Computed values

Crystal	Case	Method	Remark	Quadrupole coupling C_Q of ²H [MHz]	Field-gradient asymmetry η
low-density a-InGaZnO$_{4}$ model with ρ = 5.24 g·cm⁻³	H atom (neighbours Ga at 1.64 Å (which has 3 O), Ga at 1.84 Å (3 O); nearest O at 2.67 and 2.81 Å) at an O vacancy holding one H (charge -1; as H on metal; the missing O was bonded to 2 Ga and 1 Zn; nearest metals Ga at 1.8 Å, Ga at 1.9 Å, Zn at 2.4 Å, Zn at 3.1 Å and Zn at 3.3 Å)	HSE06 on r2SCAN geometries	such values missed their lab check, which had only other elements; a learned potential made the glass; metals trap two of the electrons, and in HSE06 such forms are almost never as stable as charge +1	0.063	0.39